Simulation summary

lanthanum oxytelluride [I4/mmm, tetragonal], (001) biaxial strain, ε = +1.5% by GGA-PBE (remark: doubtful) => electron effective mass m* 0.51 m_e
rock salt strontium selenide [Fm$\bar{3}$m, cubic], ε_[001] = -0.75%, uniaxial by GGA-PBE (remark: doubtful) => electron effective mass m* 0.36 m_e
zinc oxide by GGA-PBEsol => electron effective mass m* 0.13 m_e [experiment: electron mass 0.26 m_e (average over directions if wurtzite)]
ScGaAlN$_3$ [I4mm, tetragonal], +4.5% [110]/[001] shear strain by DFT-LDA (remark: doubtful) => electron effective mass m* 0.24 m_e
c-boron arsenide, at 10 GPa by revPBE => electron effective mass m* 0.29 m_e
Ge$_2$STe [R3m, rhombohedral] by mBJ => electron effective mass m* 0.29 m_e
rutile SnO2 [P42/mnm], +1.5% biaxial strain in the (001) plane, other dimensions held by GGA-PBEsol => electron effective mass m* 0.16 m_e [experiment: unstrained SnO2 (P42/mnm): electron mass 0.3 m_e (density-of-states)]
rorisite (CaFCl) [P4/nmm, tetragonal], (001) biaxial strain, ε = -1.5% by GGA-PBEsol => electron effective mass m* 0.63 m_e
BaCa$_2$Sb$_2$ [P$\bar{3}$m1, trigonal] by DFT-LDA => electron effective mass m* 0.48 m_e
calcium cyanamide [R$\bar{3}$m, rhombohedral] by GGA-PBE => electron effective mass m* 0.62 m_e
Al4PAsSb2 [I-42m] by GGA-PBEsol => electron effective mass m* 0.17 m_e
hexagonal lanthanum oxysulfide [P$\bar{3}$m1, trigonal], (0001) biaxial strain, ε = +1.5% by r²SCAN => electron effective mass m* 0.98 m_e
InGaAlP3 [Imm2] by MS2 (remark: doubtful) => electron effective mass m* 0.37 m_e
2H-ScCuO2 [P63/mmc] by revTPSS (remark: doubtful) => electron effective mass m* 1.03 m_e
w-boron nitride [P6$_3$mc, hexagonal], +0.75% [11$\bar{2}$0]/[0001] shear strain by GGA-PBEsol => electron effective mass m* 0.41 m_e
α-germanium telluride, (0001) biaxial strain, ε = -1.6% by r²SCAN => electron effective mass m* 0.17 m_e
TiSiC$_2$ [P$\bar{4}$m2, tetragonal] by GGA-PBE => electron effective mass m* 0.51 m_e
antifluorite Rb2Se [Fm-3m] by GLLB-SC => electron effective mass m* 0.40 m_e
sodium iodide [Fm$\bar{3}$m, cubic] by MS2 => electron effective mass m* 0.29 m_e
YGaN$_2$ [P3m1, trigonal] by GGA-PBEsol => electron effective mass m* 0.14 m_e
antifluorite K2Se [Fm-3m] by GLLB-SC => electron effective mass m* 0.41 m_e
wurtzite beryllium telluride [P6$_3$mc, hexagonal] by DFT-LDA (remark: doubtful) => electron effective mass m* 0.36 m_e
O3-sodium cobalt oxide, +1% biaxial strain parallel to (0001), zero out-of-plane strain by LDA (VWN) => electron effective mass m* 1.09 m_e
Al$_6$PN$_5$ [P31m, trigonal] by GGA-PBEsol => electron effective mass m* 0.29 m_e
Pb$_2$CdTe$_3$ [P$\bar{3}$m1, trigonal] by r²SCAN (remark: doubtful: the gap is so narrow that the bands may be inverted) => electron effective mass m* 0.18 m_e